DFT results

clean m-HfO2(001), Si atom (bonded to 4 C) of intact adsorbed SiMe4, surface coverage 0.95 nm⁻²
functional: r2SCAN ΔSCF on r2SCAN+rVV10 geometries
remark: its lab check passed, but had no case like this; the surface is metastable, as it has a lower form
Si 2p3/2 core ionization energy (relative to the vacuum level of the surface with no adsorbate, calibrated using one experimental peak): 105.73 eV

bare (0001)-oriented β-Si3N4 surface, surface Si atom (bonded to 3 N, and to N of the adsorbate; 0.2 Å below the adsorbate-free surface's top heavy atom) beside intact adsorbed SiMe3(NHSiMe3), surface coverage 0.67 nm⁻²
functional: r2SCAN ΔSCF on r2SCAN+rVV10 geometries
remark: its lab check passed, but had no case like this; the surface is metastable, as it has a lower form; at best metastable, as a reacted form is lower
Si 2p3/2 core ionization energy (relative to the vacuum level of the surface with no adsorbate, calibrated using one experimental peak): 107.01 eV
XPS chemical shift of Si 2p3/2 from the substrate component: 0.20 eV
Si 2p3/2 CLS in the initial-state approximation, relative to the substrate peak: 0.26 eV
final-state term of ΔEB(Si 2p3/2) relative to the substrate peak: -0.06 eV

(OH + H)/Si0.5Ge0.5(100) (Si–OH and Ge–H on each dimer, alternate sides of the row), surface Si atom (bonded to O, Si and Ge, and to C of the adsorbate; 1.5 Å below the adsorbate-free surface's top heavy atom) beside reacted hexafluorobutadiene (inserted into a surface Ge-Si bond), surface coverage 0.82 nm⁻²
functional: PBEsol ΔSCF on r2SCAN+rVV10 geometries
remark: its lab check passed, but had no case like this; one random arrangement of the alloy; other products may be lower
Si 2p3/2 core ionization energy (relative to the vacuum level of the surface with no adsorbate, calibrated using one experimental peak): 104.90 eV
XPS chemical shift of Si 2p3/2 from the substrate component: 1.14 eV

clean, distorted cubic TaN(100) surface, Si atom (bonded to O and 3 C) of intact adsorbed SiMe3(OMe), surface coverage 0.65 nm⁻²
functional: RPBE ΔSCF on r2SCAN+rVV10 geometries
remark: its lab check passed, but had no case like this; the thin slab distorts; the surface is metastable, as it has a lower form; the slab is probably too thin, so it may be 0.4 eV off; at best metastable, as a reacted form is lower; the hole is probably overscreened in this small cell
Si 2p3/2 binding energy (referenced to the Fermi level, calibrated to one measured line): 102.69 eV

Cl-terminated Si(100)-(2×1) (one Cl per dimer atom), Si atom (in SiH2; bonded to 2 H, and to Cl and Si of the surface) of reacted SiH2 (turned into ClH2Si (with Cl from the slab, on Si)), surface coverage 0.85 nm⁻²
functional: r2SCAN ΔSCF on r2SCAN+rVV10 geometries
remark: its lab check passed, but had no case like this; other products may be lower
Si 2p3/2 core ionization energy (relative to the vacuum level of the surface with no adsorbate, calibrated using one experimental peak): 106.17 eV
XPS chemical shift of Si 2p3/2 from the substrate component: 1.24 eV
Si 2p3/2 CLS in the initial-state approximation, relative to the substrate peak: 0.17 eV
final-state term of ΔEB(Si 2p3/2) relative to the substrate peak: 1.07 eV

Ru(0001) slab with an ordered (2×2) overlayer of O adatoms in threefold hcp positions (¼ monolayer), Si atom (bonded to 3 O and C) of intact adsorbed Si(nPr)(OMe)3, surface coverage 0.57 nm⁻²
functional: RPBE ΔSCF on r2SCAN+rVV10 geometries
remark: its lab check passed, but had no case like this
Si 2p3/2 binding energy (referenced to the Fermi level, calibrated to one measured line): 102.18 eV

dried a-SiO2 with strained, exposed Si atoms and 1.4 free OH groups per nm², surface Si atom (bonded to 4 O, and to O of the adsorbate; 1.5 Å below the adsorbate-free surface's top heavy atom) beside intact adsorbed SiPh(OMe)3, surface coverage 0.69 nm⁻²
functional: r2SCAN ΔSCF on r2SCAN+rVV10 geometries
remark: its lab check passed, but had no case like this; one small patch, and a learned potential made the glass; the surface is metastable, as it has a lower form; at best metastable, as a reacted form is lower
Si 2p3/2 core ionization energy (relative to the vacuum level of the surface with no adsorbate, calibrated using one experimental peak): 109.43 eV
XPS chemical shift of Si 2p3/2 from the substrate component: 0.62 eV
Si 2p3/2 CLS in the initial-state approximation, relative to the substrate peak: 0.92 eV
final-state term of ΔEB(Si 2p3/2) relative to the substrate peak: -0.30 eV

bare, unpassivated (001) surface of the C54 polymorph of TiSi2, surface Si atom (bonded to 4 Ti and 2 Si, and to C of the adsorbate; level with the adsorbate-free surface's top heavy atom; one of 2 alike) beside reacted CF2 (split into CF (on Si and Ti) and F (on Ti)), surface coverage 0.64 nm⁻²
functional: RPBE ΔSCF on r2SCAN+rVV10 geometries
remark: its lab check passed, but had no case like this; the thin slab distorts; the surface is metastable, as it has a lower form; other products may be lower
Si 2p3/2 binding energy (referenced to the Fermi level, calibrated to one measured line): 99.40 eV
XPS chemical shift of Si 2p3/2 from the substrate component: 0.32 eV

pristine TiN(100), Si atom (in SiH3; bonded to 3 H, and to N of the surface) of reacted SiH3Cl (split into SiH3 (on N and Ti) and Cl (on Ti)), surface coverage 0.86 nm⁻²
functional: PBEsol ΔSCF on r2SCAN+rVV10 geometries
remark: its lab check passed, but had no case like this; other products may be lower
Si 2p3/2 binding energy (referenced to the Fermi level, calibrated to one measured line): 101.50 eV

bare CoSi2(111), ending in a Si-Co-Si trilayer, surface Si atom (bonded to 3 Co and 2 Si, and to Cl of the adsorbate; level with the adsorbate-free surface's top heavy atom; one of 2 alike) beside intact adsorbed MoCl5, coverage 0.91 per nm²
functional: RPBE ΔSCF on r2SCAN+rVV10 geometries
remark: its lab check passed, but had no case like this; at best metastable, as a reacted form is lower
Si 2p3/2 binding energy (referenced to the Fermi level, calibrated to one measured line): 99.24 eV
XPS chemical shift of Si 2p3/2 from the substrate component: -0.25 eV